Calculated properties

sapphire (aluminium oxide), aluminum-site vacancy, net magnetization 2 μB (q = +1), 3 μB (q = 0), metastable geometry for q = +1 by DFT-r2SCAN (remark: may be a broken-symmetry spin state; the spin is unsure; such values missed their lab check) -> relaxation energy in charge state +1, from the equilibrium geometry of charge state 0 0.61 eV, Huang–Rhys S of the final charge state +1 after a vertical transition at the geometry of charge state 0 8.4, effective vibrational quantum ħΩ at charge +1 along the generalized coordinate Q between charge states +1 and 0 44 meV, relaxation energy in charge state 0, from the equilibrium geometry of charge state +1 0.70 eV, Huang–Rhys S of the final charge state 0 after a vertical transition at the geometry of charge state +1 10, effective vibrational quantum ħΩ at charge 0 along the generalized coordinate Q between charge states +1 and 0 48 meV
amorphous InGaZnO4 (a-InGaZnO4), In atom (bonded to 6 O; 2.62 Å from the defect) at interstitial H (charge +1; as a hydroxyl; nearest metals In at 2.4 Å, In at 2.6 Å, Ga at 2.9 Å, In at 3.0 Å and Ga at 3.1 Å) by HSE06 on r2SCAN geometries (remark: such values missed their lab check, which had only other elements; a learned potential made the glass) -> ¹¹⁵In nuclear quadrupole coupling constant (C_Q) -217 MHz
Al(CH3)Cl adsorbate on Mo(110) by r2SCAN+rVV10//rev-vdW-DF2 (remark: the same calculation in rev-vdW-DF2 missed its lab check; a pose with a barely broken bond is lower; some starts fell apart, so it may be short-lived) -> E_f (vs. Al(s), CH4(g), HCl(g), H2(g)) -1.98 eV
SiO2-covered Si(110), Si atom (bonded to 4 Si at 2.35 to 2.36 Å; 3.0 Å from the defect's centre; 6.5 Å into the Si from the interface) at interstitial H (charge +1; 7.6 Å into the Si from the interface) in a stack by HSE06 ΔSCF (remark: atoms' shifts narrowly missed their lab check; one small model of the interface; the frozen core made Si's shifts 12% too large in test molecules) -> BE(Si 2p) − mean BE(Si 2p inside defect-free Si) 0.43 eV
Pt (platinum) (Fm-3m), unsupported (111) film with a thickness of 2.26 nm, made, at 300 K, for charge transport in the [10-1] direction in a slab of 10 atomic planes by RPBE on rescaled PBEsol geometries (remark: not checked against measurements) -> ballistic conductance divided by width (Gb/W) 52.7 G₀/nm, ballistic conductance normalised to cross-sectional area 1.77 ×10¹⁵ S/m², ballistic conductance per area normalized to the bulk value 0.882, conductivity ratio σ/σ_bulk assuming equal, constant relaxation times 0.704
a-Al2O3 on a-InGaZn4O7, O atom (bonded to 1 Si at 1.65 Å, 1 Ga at 1.90 Å and 1 Zn at 2.17 Å; bonded to the added Si; 3.9 Å into the amorphous InGaZn4O7 from the interface) at Si on Zn's site with added H (charge +1; 2.6 Å into the amorphous InGaZn4O7 from the interface) in a stack by DFT-HSE06 (remark: one small model of the interface; includes a wider rearrangement of the stack) -> q_IAO(O) in the ground state -0.97 e
hydrolysis of the Ge–H bond in the germanium cluster model Ge(GeH3)3–H in aqueous solution, 3 additional explicit water molecules, pure water, direct pathway without an adduct by ωB97M-V/SMD//B3LYP-D4 (remark: this method missed its lab check) -> electronic energy of the pre-reaction complex with respect to the separated reactants -25.6 kJ mol⁻¹, electronic energy of the transition state relative to the separated reactants (Ge-O forms, Ge-H breaks and 4 H transfers) 157.0 kJ/mol, electronic energy of the product complex relative to the isolated reactants 1.6 kJ mol⁻¹
Si dangling bond (backed by two Si and one O) with added SH near the interface of HfO2 on Si(001), interface 1 (HfO2 on the upper Si(001) face), 0.5 Å into the Si by HISS (remark: one site in one model; the site was built around H, so may be tight; a lower structure may be missing; the passivant also bonds to other atoms; not checked against measurements) -> passivation reaction energy (negative if exothermic) exchanging atoms with orthorhombic S8 and H2 molecules (Fermi level at mid-gap of Si) -1.75 eV, passivation energy with H2S, releasing 1/2 H2 (negative if exothermic, Fermi level at Si midgap) -1.25 eV
MoN (Pnma), Ni on N's site by optB86b-vdW on r2SCAN geometries (remark: not checked against measurements; the perfect host can distort, which makes this less sure) -> solution energy of Ni relative to bulk Ni and N2 3.88 eV
bare p(2×2)-reconstructed Si(100) surface (buckled dimers), etch step Br2(g) → 2 Br (each on 1 Si) (Br2 breaking its Br-Br bond), A_cell = 1.18 nm² by HSE06-D3(BJ)//r2SCAN+rVV10 (remark: its k-points omit Γ, so the gap may be too wide) -> calculated Eg of the thin slab before reaction, surface states included 0.80 eV, highest occupied level of the slab relative to the vacuum level before reaction -5.50 eV, slab LUMO energy vs. vacuum before the reaction step -4.70 eV, calculated Eg of the thin slab with adsorbed products, surface states included 0.96 eV
isolated system of one neutral titanium atom and one neutral chromium atom, lowest-energy electronic solution found, vs. two non-interacting atoms by scalar-relativistic MP2 (remark: not checked against measurements; less sure, as one determinant describes the pair poorly; far from CCSD(T), as second order isn't enough) -> interatomic potential at 1.4 Å -5.184 eV, interatomic potential at 1.5 Å -6.769 eV, interatomic potential at 1.6 Å -3.581 eV
one Ag atom on substrate-free monolayer 1H-WSe2 with one vacant W site by r2SCAN+rVV10 (remark: this method missed its lab check) -> depth of the deepest binding site below the free-atom energy (positive if bound) 3.32 eV, transition-state energy for penetration relative to the free atom -3.28 eV, ΔE at the most stable site vs. bulk Ag -0.15 eV, relative energy of the pass-through transition state (zero: Ag atom in its bulk) -0.12 eV, relative energy of the deepest site (zero: adatom on pristine sheet) -2.61 eV, energy at the through-sheet saddle point with respect to an adatom on the defect-free sheet -2.57 eV
N vacancy with added O near the interface of Al2O3 on GaN(0001), distance from interface 1 1.5 Å, within GaN, (0001) Ga-face in contact with Al2O3 by DFT-HSE06 (remark: one site in one model; one charge is only metastable; this method missed its lab check) -> +1/0 trap level above the GaN valence band edge 3.70 eV, +1/-1 trap level above the GaN valence band edge 3.27 eV
amorphous SiO2 with 4.1 OH per nm², reaction O-H* + O-SiH3* → (O)2SiH2* + H2 (later ligand exchange; following O-H* + SiH3(NiPr2) → O-SiH3* + HNiPr2; the grafted Si is bonded to one O of the surface), 1.45 nm² cell by r2SCAN+rVV10 (remark: one patch of a glass that a learned potential made) -> zero-point energy correction to the activation energy -0.13 eV, ZPE contribution to the reaction energy, taken to the separated products -0.20 eV
amorphous phase of In-Ga-Zn-O with 4:1:1 cation stoichiometry, In atom (bonded to 5 O; 3.65 Å from the defect) at interstitial H (charge -1; as a hydroxyl; nearest metals In at 2.4 Å, Zn at 2.5 Å, In at 2.5 Å, In at 2.8 Å and In at 2.9 Å) by DFT-r2SCAN (remark: such values missed their lab check, which had only other elements; a learned potential made the glass; metals trap two of the electrons, and in HSE06 such forms are almost never as stable as charge +1; includes a lasting rearrangement of the glass) -> ¹¹⁵In nuclear quadrupole coupling constant (C_Q) 250 MHz, quadrupole asymmetry parameter η 0.55
a-HfO2 on a-InGaZn4O7, Zn atom (bonded to 5 O at 1.96 to 2.26 Å; 2.2 Å into the amorphous InGaZn4O7 from the interface) in a stack by r2SCAN ΔSCF on HSE06 geometries (remark: atoms' shifts narrowly missed their lab check; one small model of the interface) -> zinc 2p binding energy minus its average over the interior of the amorphous InGaZn4O7 layer -0.18 eV
Lu-doped rocksalt AlN with 33.3% of the cation sites substituted, cell and ions relaxed to zero stress, single Al32Lu16N48 SQS cell by r2SCAN+rVV10 -> average effective coordination number of Al 5.4, d_mean(Al), bond length 2.067 Å, average effective coordination number of Lu 5.7, d_mean(Lu), bond length 2.252 Å, average effective coordination number of N 5.3, d_mean(N), bond length 2.115 Å
In-Zn-O in the amorphous phase (In:Zn at. ratio 1:1), O atom (neighbours Zn at 1.92 Å (which has 4 O), Zn at 2.02 Å (4 O), In at 2.13 Å (6 O), Zn at 2.45 Å (5 O); 2.28 Å from the defect) at an O vacancy (charge 0; the missing O was bonded to 1 In and 3 Zn; nearest metals In at 1.5 Å, Zn at 1.7 Å, Zn at 2.4 Å, Zn at 2.4 Å and In at 3.4 Å) by LAK ΔSCF on r2SCAN geometries (remark: not checked against measurements; a learned potential made the glass) -> ΔEB(O 1s) with respect to the pristine-film O average -0.50 eV
N dangling bond (backed by two Si) near the interface of nitrided SiO2 on Si0.75Ge0.25(110) strained to Si, 0.2 Å deep in Si0.75Ge0.25, measured from interface 2 by DFT-HSE06 (remark: one site in one model; the defect moves or rebonds away from this site; this method failed its lab check on Si and SiC) -> +1/0 trap level above the Si0.75Ge0.25 valence band edge 0.35 eV, distance below the Si0.75Ge0.25 CBM of the Fermi level at which charge states +1 and 0 have equal formation energy 0.54 eV, thermodynamic transition level ε(+1/0) relative to the valence band maximum of amorphous SiO2 4.25 eV, CTL (+1/0) depth below the a-SiO2 CBM 3.22 eV
otherwise clean Si(001)-2×1, with its top layer of Ge, reaction PHC(CH3)3* → PC(CH3)3* + H* (decomposition of an adsorbed fragment; the group's H moves to a surface Ge atom that is three or more bonds from its site, and its P atom bonds to a surface Ge atom that is two bonds from its site) at the two atoms of one dimer (Ge-PHC(CH3)3 and Ge-H), 2.36 nm² cell by rev-vdW-DF2//r2SCAN+rVV10 (remark: r2SCAN+rVV10 missed its lab check on barriers) -> reaction barrier 1.29 eV, reverse activation barrier Ea(rev) 1.01 eV
(2×2)-O_fcc/Ir(111) at θ_O = 0.25, C atom (in C2H3O; bonded to O and C, and to O of the surface) of reacted acetic acid (split into C2H3O (on Ir and O) and OH (on Ir)), adsorbed at a surface density of 0.98 × 10¹⁴ per cm² by PBEsol ΔSCF on r2SCAN+rVV10 geometries (remark: not checked against measurements; other products may be lower) -> C 1s core-electron binding energy shift (ΔCEBE) from C attached to 2 O and another C in an isolated AcOH molecule, with the adsorbate-free slab's work function added -2.43 eV
amorphous In-Zn oxide (In:Zn = 1:5), In atom (neighbours O at 2.07, 2.10, 2.12, 2.21 and 2.27 Å; nearest metal Zn at 2.98 Å; 4.36 Å from the defect) at interstitial H (charge 0; as H on metal; nearest metals Zn at 1.7 Å, Zn at 1.8 Å, Zn at 2.9 Å, Zn at 3.2 Å and Zn at 3.2 Å) by DFT-r2SCAN (remark: a learned potential made the glass; this method's Ga and In couplings were 30 to 70% too small in two measured radicals; the isotropic part lacks core polarization; this form is never the stable one in HSE06) -> ¹¹⁵In isotropic hyperfine coupling constant -28.8 MHz, smallest-magnitude eigenvalue of the In-115 hyperfine matrix -27.1 MHz, principal hyperfine parameter Aii of ¹¹⁵In (second largest in magnitude) -29.2 MHz, principal value of A(¹¹⁵In) with the largest magnitude -30.3 MHz
Si–H bond-breaking reaction of the model silicon cluster SiH(SiH3)2-H with HF2⁻ in water, 4 additional explicit H₂O, etchant at 1 mol L⁻¹, associative reaction path by B3LYP-D4/C-PCM (remark: this method missed its lab check) -> Gibbs free energy at 25 °C of the upper point relative to the lower point (points taken from the ωB97M-V barrier) 93.8 kJ mol⁻¹
gaseous W(O)H, name: hydridooxotungsten by r2SCAN-D4//ωB97X-D3(BJ) (remark: the doublet is spin-contaminated, so the true gap may differ much) -> electronic spin-state splitting E_doublet − E_quartet 0.24 eV
reaction Rh(C2H4)(Cp)* → Rh(C2H4)* + (Cp)* on Rh(111) by optB88-vdW//rev-vdW-DF2 (remark: this method puts whole depositions too far uphill) -> ΔEr (each adsorbed species calculated separately) -0.39 eV
Si-N bond-breaking reaction in wet etching of silicon nitride by aqueous HF plus H3O⁺ (cluster model Si(NH2)3-NHSiH3), associative reaction path, 1 M etchant as a preformed complex, 3 added explicit waters by B3LYP-D4/C-PCM (remark: this method missed its lab check; probably overstates the barrier, as another protonated group would leave first; another path, with a much lower barrier, may be taken instead; ωB97M-V's Si-N barriers are far below those from measured etch rates) -> Gibbs free energy at 25 °C of the upper point relative to the lower point (points taken from the ωB97M-V barrier) 52.8 kJ mol⁻¹
substrate-free film of 7 cation planes cut parallel to (110) from a halite-type AlN crystal (Fm-3m), uncovered surfaces by r2SCAN+rVV10 (remark: not checked against measurements) -> cation sublattice layer spacing L1–L2 (L1 at the surface, both faces averaged) 1.208 Å, cation sublattice layer spacing L2–L3 (L1 at the surface, both faces averaged) 1.541 Å, cation sublattice layer spacing L3–L4 (L1 at the surface, both faces averaged) 1.398 Å
the reaction SiBrCl3* → SiCl3* + Br* on Si-terminated Mo3Si(110) by harmonic transition-state theory on optB88-vdW//rev-vdW-DF2 (remark: the same calculation in rev-vdW-DF2 missed its lab check on barriers; DFT didn't follow the whole path) -> base-10 logarithm of the per-site reverse rate constant in s⁻¹ at 300 °C and unit coverages -1.1, reactive sticking coefficient at 300 °C (log10) -1.2
a-TiO2 (4.1 OH/nm²), reaction [C6H6N]* + Ti(NMe2)4 → NMe2* + [C6H6N]Ti(NMe2)3 (Ti(NMe2)4 = tetrakis(dimethylamido)titanium) at a full inhibitor layer of aniline (bound by aniline + OH* → C6H6N* + H2O; 2.7 per nm²), less one molecule per cell,, surface cell area 1.46 nm², p = 10 Pa by transition-state theory on HSE06-D3(BJ)//r2SCAN+rVV10 (remark: not checked against measurements; one patch of a glass that a learned potential made; with estimated vibrations) -> Arrhenius activation energy for desorption of the gaseous product at 250 °C 1.25 eV, log10 of the first-order rate constant for desorption of the gaseous product in s⁻¹ at 250 °C 8.2
Fe in place of Ti at the 180° domain wall on (100) in tetragonal PbTiO3, with a and b clamped to SrTiO3, charge -1, defect at (0.5, 0.5, 0.5) of the non-polar parent's cell, one defect per 65 Å² of wall by r2SCAN+rVV10 (remark: not checked against measurements; uncorrected for its images' field, which can attract the wall) -> defect-to-DW binding energy (positive means attraction) 0.062 eV, unsigned energy difference of the defect between the two domains 0.000 eV
4H-carborundum, defect pair of a nitrogen interstitial defect and a nitrogen interstitial defect, 4H polytype, charge 0, C1 symmetry, local vibrational mode: the 2nd highest of 5 found about its light atoms, shared by the defect's N and N by DFT-r2SCAN -> mode frequency (harmonic) 1258 cm⁻¹, ω_harm (¹⁴N → ¹⁵N at both defect N sites) 1233 cm⁻¹
reaction Zr(N(CH3)2)* → Zr(CH3NCH2)* + H* on Si-terminated ZrSi2(021) (axes c < a < b) by rev-vdW-DF2 (remark: this method puts whole depositions too far uphill) -> ΔEr (each adsorbed species calculated separately) 0.22 eV